DFT results

1. SbSe₂ (space group R3̄m), two-dimensional crystal, 2-layer-thick film: LDA computed energy band gap 0.0 eV
2. BaMnPF (space group P4/nmm), (100) surface, 7.9 Å film: LDA (remark: doubtful: it includes the strain energy of another functional's geometry) surface energy 0.6 J/m^2
3. Hf5Zn (space group P4/mmm): MACE-MPA-0 (machine-learned potential) C44 68.76 GPa, Poisson's ratio (Hill) 0.340, longitudinal sound velocity v_l (polycrystalline) 3.634 km s⁻¹, isotropic aggregate V_S 1.789 km s⁻¹, elastic Debye temperature θ_D 217.0 K
4. Ag₂Cr₂O₇ (space group P1̄), lead at the silver position (Pb_Ag) (5-fold site), sublattice concentration 1/8: LDA computed maximum gap around the Fermi energy 1.202 eV, computed energy of the lowest unoccupied state relative to the highest occupied state 0.034 eV